| crystal | symmetry | method | theoretical density [g/cm3] | E_hull (compound itself excluded from the hull) [meV/atom] | E_coh [eV per atom] |
|---|---|---|---|---|---|
| mercury palladium fluoride (HgPdF₆) | R3̄ | r²SCAN | 6.30 | -44 | 2.77 |